Eu₂RbCsSb₂ (space group P4mm, tetragonal) was studied in r2SCAN+rVV10, where its effective density of valence states at 300 K equals 5.2e+21 per cm³, its distance to the next valence band of its spin equals 0.00 eV and its distance to the valence top of the other spin equals 1.09 eV.
Rb3Na(SeO3)2 (space group P-3m1) was studied in r2SCAN shifted to the HSE06 gap, where its onset of direct absorption at 1 per μm equals 5.68 eV, its calculated onset above band gap equals 0.18 eV, its onset of direct absorption at 10 per μm equals 5.76 eV, its direct absorption at 589 nm equals 0.00 per μm and its efficiency of an ideal solar cell 0.5 μm thick by direct absorption equals 0.0 %.
Ga₂RhTi₃ (space group P4/mmm, tetragonal) was studied in r2SCAN, where its absorption of a small sphere in water (400 to 700 nm) equals 12 μm²/μm³ and its absorption of a small sphere in water (700 to 1350 nm) equals 4.5 μm²/μm³.
Li₄O₃H₃Cl (space group P2₁/m, monoclinic) was studied in r2SCAN, where its bulk over shear modulus equals 2.04, its longitudinal sound speed equals 5.03 km/s, its transverse sound speed equals 2.74 km/s, its mean sound speed equals 3.06 km/s, its Debye temperature equals 409 K and its minimum lattice thermal conductivity equals 1.2 W/(m K).
Cu₃AsS₄ (space group P-43m, cubic) was studied in r2SCAN, where its elastic constant (C11) equals 106 GPa, its elastic constant (C12) equals 67.4 GPa and its elastic constant (C44) equals 42.7 GPa.
InPtAu₂ (space group P4/mmm, tetragonal) was studied in r2SCAN, where its reflectance (450 nm) equals 48 %, its reflectance (550 nm) equals 51 %, its reflectance (633 nm) equals 50 % and its reflectance (650 nm) equals 50 %.
YSr₂GeS₅ (space group Cmc2₁, orthorhombic) was studied in r2SCAN, where its mean Bader basin volume (Sr) equals 19.2 Å³, its mean Bader basin volume (Y) equals 14.8 Å³, its mean Bader basin volume (Ge) equals 14.8 Å³ and its mean Bader basin volume (S) equals 30.6 Å³.
Within r2SCAN shifted to the HSE06 gap, CsGe (space group I41/acd) is found to have a calculated onset above band gap of 0.12 eV, an onset of direct absorption at 10 per μm of 2.08 eV, a direct absorption at 589 nm of 12 per μm and an efficiency of an ideal solar cell 0.5 μm thick by direct absorption of 28.5 %.
SnHg₂GeAs₄ (space group I-4, tetragonal) was studied in r2SCAN+rVV10, where its colour CIELAB (L*) equals 68, its colour CIELAB (a*) equals 4, its colour CIELAB (b*) equals -2 and its colour CIELAB (C*) equals 4.
Mn₂Sb₃O₅I₃ (space group P-1, triclinic) was studied in HSE06, where its sizes of the largest moments within atomic spheres (Mn) equals 4.21 μB.
Within r2SCAN, Zn₄CuPd₃Sr₂ (space group P-4m2, tetragonal) is found to have an absorption of a small sphere in water (400 to 700 nm) of 29 μm²/μm³ and an absorption of a small sphere in water (700 to 1350 nm) of 3.9 μm²/μm³.
Within r2SCAN shifted to the HSE06 gap, Sm₂OS₂ (space group P2₁/c, monoclinic) is found to have a refractive index at long wavelengths of 2.38, an electronic permittivity of 5.66, a refractive index at 589 nm of 2.49, a birefringence at long wavelengths of 0.068, a birefringence at 589 nm of 0.080 and a Abbe number of 17.
Within r2SCAN, Ga₆Ir₇Y₄ (space group Im-3m, cubic) is found to have a unscreened plasma energy of free electrons of 2.99 eV, a lowest plasmon of 14.45 eV, a sunlight absorbed by an opaque piece of 46 %, a daylight through a 10 nm film of 25 % and a mean interband ε2 from 800 to 2500 nm of 41.
Co₃VP₄O₁₆ (space group Pm, monoclinic) was studied in r2SCAN+U shifted to the HSE06 gap, where its refractive index at long wavelengths equals 2.07, its electronic permittivity equals 4.29, its refractive index at 589 nm equals 2.24, its birefringence at long wavelengths equals 0.299, its birefringence at 589 nm equals 0.178 and its onset of direct absorption at 1 per μm equals 1.63 eV.
Within r2SCAN+rVV10, AuIrBaSb₂ (space group P4/nmm, tetragonal) is found to have a formation energy of -0.7 eV per atom.
Rh₂W (space group Pnma, orthorhombic) was studied in r2SCAN, where its electrons per atom (filled shells, W 5d) equals 4.8, its band centre from the Fermi level (filled shells, W 5d) equals -3.25 eV, its electrons per atom (filled shells, Rh 4d) equals 8.2 and its band centre from the Fermi level (filled shells, Rh 4d) equals -3.39 eV.
Within r2SCAN, PtYbSi (space group Pnma, orthorhombic) is found to have a states at Fermi level with spin-orbit coupling of 1.89 per eV per atom.
C11H10Cl4N2Pd (space group P-1) was studied in r2SCAN+rVV10, where its formation energy equals -0.2 eV per atom.
Within r2SCAN+rVV10 shifted to the HSE06 gap, C8H16Cl2CuHg2N8 (space group P-1) is found to have a refractive index at 589 nm (at 46° from a) of 1.66, a refractive index at 589 nm (at 28° from b) of 1.66 and a refractive index at 589 nm (at 11° from c) of 1.79.
Within r2SCAN+rVV10, SnIn₄AgSe₈ (space group R3m, rhombohedral) is found to have a states at the Fermi level of 0.18 per eV per atom.
Within r2SCAN+rVV10, La₄GePS₂ (space group P2/m, monoclinic) is found to have a band centre from the Fermi level (filled shells, Ge 4p) of -1.23 eV, an electrons per atom (filled shells, P 3p) of 3.8, a band centre from the Fermi level (filled shells, P 3p) of -2.42 eV, an electrons per atom (filled shells, S 3p) of 4.6 and a band centre from the Fermi level (filled shells, S 3p) of -4.20 eV.
Within HSE06, C2H4CuN8O2 (space group P-1) is found to have a calculated least direct gap of 4.27 eV.
Nb₃ZrMg₄N₈ (space group R-3m, rhombohedral) was studied in r2SCAN, where its volume equals 11 Å³ per atom.
Ge₃As₂Se₆ (space group R-3m, rhombohedral) was studied in HSE06, where its calculated band gap equals 0.6 eV.